a Si dangling bond with back-bonds to two Si and one Ge near the interface between the HfO₂/SiO₂ bilayer and Si₀.₇₅Ge₀.₂₅(001) pseudomorphic to Si (0.4 Å into the Si0.75Ge0.25 from interface 1, the upper (001) face of Si0.75Ge0.25 against SiO2, total charge 0, reaction: Si-H + H′2 → Si-H′ + HH′) was studied in r2SCAN + transition-state theory with a kT/h prefactor (remark: one path at one site in one model; more than one step, with one saddle converged; the same calculation in HSE06 missed its lab check), where its log10 of the zero-point-corrected forward rate per second (at 125 °C) equals -20.6, its log10 of the zero-point-corrected forward rate per second (at 400 °C) equals -6.7, its log10 of the zero-point-corrected reverse rate per second (at 125 °C) equals -16.9 and its log10 of the zero-point-corrected reverse rate per second (at 400 °C) equals -4.5.
oxygen vacancy near the a-ZrO₂/a-Al₂O₃ interface (5.4 Å into the amorphous ZrO2 from interface 1, total charge +2, reaction: H in the O vacancy + H on a nearby anion → the vacancy + H2) was studied in r2SCAN + transition-state theory with a kT/h prefactor (remark: one path at one site in one model; not checked against measurements), where its log10 of the zero-point-corrected forward rate per second (at 125 °C) equals 9.7, its log10 of the zero-point-corrected forward rate per second (at 400 °C) equals 11.3, its log10 of the zero-point-corrected reverse rate per second (at 125 °C) equals 7.2 and its log10 of the zero-point-corrected reverse rate per second (at 400 °C) equals 9.8.
Within r2SCAN + transition-state theory with a kT/h prefactor, an O vacancy near the interface of SiO₂ on polar Al₀.₂₅Ga₀.₇₅N surfaces (5.9 Å into the amorphous SiO2 from interface 1, the metal face, (0001), of Al0.25Ga0.75N against SiO2, total charge 0, reaction: among the atoms of Si-Si + H2, a step that breaks H-H and forms Si-H and Si-H) (remark: one path at one site in one model; a more direct path may be much lower; may include a change elsewhere in the stack; the reactants have a lower arrangement; not checked against measurements) is found to have a log10 of the zero-point-corrected forward rate per second (at 125 °C) of -6.6 and a log10 of the zero-point-corrected forward rate per second (at 400 °C) of 1.6.
V_O near the orthorhombic HfO₂(100)/amorphous SiO₂ interface (1.8 Å into the orthorhombic HfO2 from interface 2, total charge +1, reaction: H in the O vacancy → the vacancy + H on a nearby anion) was studied in HSE06 + transition-state theory with a kT/h prefactor (remark: one path at one site in one model; not checked against measurements), where its log10 of the zero-point-corrected forward rate per second (at 125 °C) equals -16.8, its log10 of the zero-point-corrected forward rate per second (at 400 °C) equals -4.4, its log10 of the zero-point-corrected reverse rate per second (at 125 °C) equals 2.6 and its log10 of the zero-point-corrected reverse rate per second (at 400 °C) equals 7.1.
Within r2SCAN + transition-state theory with a kT/h prefactor, a Si dangling bond (backed by three O) near the interface of SiO2 on Si(001) under 1.5% biaxial compression (3.6 Å into the amorphous SiO2 from interface 2, total charge 0, reaction: Si• + H2 → Si-H + H) (remark: one path at one site in one model; the same calculation in HSE06 missed its lab check) is found to have a log10 of the zero-point-corrected forward rate per second (at 125 °C) of 8.6 and a log10 of the zero-point-corrected forward rate per second (at 400 °C) of 10.6.
Within HSE06 + transition-state theory with a kT/h prefactor, a Si dangling bond (backed by two Si and one O) near the interface of HfO2 on Si(001) (0.6 Å into the Si from interface 2, the lower (001) face of Si against HfO2, total charge -1, reaction: Si-H → H in one of that atom's back bonds) (remark: one path at one site in one model; a carrier stays in the bands, so the reacting atoms have another charge; this method missed its lab check) is found to have a log10 of the zero-point-corrected forward rate per second (at 125 °C) of -12.9 and a log10 of the zero-point-corrected forward rate per second (at 400 °C) of -2.1.
a Si dangling bond with back-bonds to two Si and one Ge near the interface between SiO₂ and Si₀.₇₅Ge₀.₂₅(110) pseudomorphic to Si (0.8 Å into the Si0.75Ge0.25 from interface 2, total charge +1, reaction: Si-H + H in a bond of the channel → bare Si + H2) was studied in HISS + transition-state theory with a kT/h prefactor (remark: one path at one site in one model; an end point may not be fully relaxed; more than one step, with one saddle converged; the reactants have a lower arrangement; the same calculation in HSE06 missed its lab check), where its log10 of the zero-point-corrected forward rate per second (at 125 °C) equals 4.4 and its log10 of the zero-point-corrected forward rate per second (at 400 °C) equals 8.1.
Within RPBE + transition-state theory with a kT/h prefactor, an O vacancy near the interface of SiO₂ on the polar faces of 4H-SiC (3.1 Å into the amorphous SiO2 from interface 1, the Si face, (0001), of 4H-SiC against SiO2, total charge 0, reaction: Si-Si + HF → Si-F + H-Si) (remark: one path at one site in one model; not checked against measurements) is found to have a log10 of the zero-point-corrected forward rate per second (at 125 °C) of 7.3, a log10 of the zero-point-corrected forward rate per second (at 400 °C) of 9.8, a log10 of the zero-point-corrected reverse rate per second (at 125 °C) of -15.1 and a log10 of the zero-point-corrected reverse rate per second (at 400 °C) of -3.4.